First-principles data

With SCAN, we obtain for C substituting for B in Pt3B [P6322] (1 in 6) a density of states within about 0.4 eV of the Fermi energy of 0.422 states/eV per atom.
Calculations on La3CoC4 [P-1] with WC yield a density of states within about 0.4 eV of the Fermi energy of 0.337 states/eV per atom.
Calculations on a neutral Pt-on-Pd antisite (site 1 of 7) in PtPd14Cu [Amm2] (48-atom cell) with DFT (r2SCAN) yield a density of states within about 0.4 eV of the Fermi energy of 1.572 states/eV per atom.
With HISS, we obtain for a Sb-on-Sn substitution (SbSn) in Ga$_{2}$SnY$_{5}$ [Fmmm] (1 in every 4 substituted) a density of states within about 0.4 eV of the Fermi energy of 0.627 states/eV per atom.
With rev-vdW-DF2, we obtain for As$_{4}$Ca$_{3}$Pd$_{2}$ [C2/m] (remark: doubtful) a density of states within about 0.4 eV of the Fermi energy of 0.342 states/eV per atom.
Calculations on a Pb-on-Sn substitution (PbSn) in CoSnTi [Pnma] (1 in every 8 substituted) with DFT (PBEsol) yield a density of states within about 0.4 eV of the Fermi energy of 0.572 states/eV per atom.
Calculations on IrNiV$_{6}$ [Pm-3] with hybrid DFT (HSE06) yield a density of states within about 0.4 eV of the Fermi energy of 0.678 states/eV per atom.
Calculations on a neutral Fe vacancy (site 2 of 2) in Fe6AlGe [P-6m2] (24-atom cell) with HISS (remark: doubtful: the cells may be in different spin or electronic states, so their differences needn't come from the stated change) yield a density of states within about 0.4 eV of the Fermi energy of 0.299 states/eV per atom, a near-E$_{F}$ spin polarization of -19.56 %, a net spin magnetisation per cell of 47.73 μB and a largest on-site spin moment of 3.099 μB.
Measurements on F3FeK (Pm-3m) find an ordered moment of 4.4 μB (perovskite, for Fe, neutron diffraction). Calculations on perovskite F$_{3}$FeK with MS-PBEl yield a density of states within about 0.4 eV of the Fermi energy of 0.655 states/eV per atom, a near-E$_{F}$ spin polarization of -100 % and a largest on-site spin moment of 3.718 μB.
Calculations on a neutral Mg monovacancy (VMg) in Al$_{3}$Mg$_{2}$Ni [P6$_{3}$/mmc] (36-atom simulation cell) with DFT (r2SCAN) yield a density of states within about 0.4 eV of the Fermi energy of 0.312 states/eV per atom.
Calculations on a S-on-As substitution (SAs) in NiAs-type AlAs (5.56% S doping) with revTPSS (remark: doubtful) yield a density of states within about 0.4 eV of the Fermi energy of 0.141 states/eV per atom.
With MVS, we obtain for CaPt3Si [I4mm] a density of states within about 0.4 eV of the Fermi energy of 0.281 states/eV per atom.
Calculations on Mg$_{3}$Rh$_{2}$Sc$_{3}$ [P-62m] with BEEF-vdW yield a density of states within about 0.4 eV of the Fermi energy of 0.775 states/eV per atom.
Calculations on FeIn$_{2}$Ti$_{6}$ [P-62m] with TM yield a density of states within about 0.4 eV of the Fermi energy of 1.181 states/eV per atom.
With HISS, we obtain for a Ge-on-Si substitution (GeSi) (4-fold site) in Cu$_{4}$Si$_{3}$Sr$_{2}$Zn [C222] (1 in every 9 substituted) a density of states within about 0.4 eV of the Fermi energy of 0.301 states/eV per atom.
Calculations on Al substituting for Ge (site 2 of 3) in Sr2Pd3InGe4 [C222] (1 in 12) with hybrid DFT (HSE06) yield a density of states within about 0.4 eV of the Fermi energy of 0.347 states/eV per atom.
With r2SCAN-L, we obtain for a neutral Si monovacancy (VSi) (next to 2 Ge and 2 Si) in CGe$_{2}$Si [Pm] (24-atom simulation cell) (remark: doubtful: the average over energy may be far from the value at the Fermi level itself, and can even change the other way) a density of states within about 0.4 eV of the Fermi energy of 0.131 states/eV per atom.
With DFT (r2SCAN), we obtain for CrMo$_{8}$W$_{2}$ [C2/m] a density of states within about 0.4 eV of the Fermi energy of 0.592 states/eV per atom.
With DFT (LDA), we obtain for a neutral C interstitial in Hf4Cr2CN5 [P-3m1] (48-atom cell) a density of states within about 0.4 eV of the Fermi energy of 0.365 states/eV per atom, a near-E$_{F}$ spin polarization of 0.77 %, a net spin magnetisation per cell of 13.26 μB and a largest on-site spin moment of 2.174 μB.
With revTPSS, we obtain for CsCl-type RuTi a density of states within about 0.4 eV of the Fermi energy of 0.278 states/eV per atom.
Calculations on a Cu-on-Ni substitution (CuNi) in AlNiRuTi [F-43m] (1 in every 8 substituted) with mBEEF yield a density of states within about 0.4 eV of the Fermi energy of 0.631 states/eV per atom.
With DFT (r2SCAN), we obtain for a neutral Te monovacancy (VTe) (site 2 of 2) in GeLa$_{8}$S$_{3}$Te$_{4}$ [R-3m] (32-atom simulation cell) a density of states within about 0.4 eV of the Fermi energy of 0.513 states/eV per atom.
Calculations on Ag$_{3}$Au$_{8}$In$_{2}$ [Cmmm] with AM05 yield a density of states within about 0.4 eV of the Fermi energy of 0.303 states/eV per atom.
Calculations on a Ni-on-Cu substitution (NiCu) in AuCu$_{2}$InSn$_{4}$ [P-3m1] (1 in every 8 substituted) with hybrid DFT (HSE06) yield a density of states within about 0.4 eV of the Fermi energy of 0.371 states/eV per atom.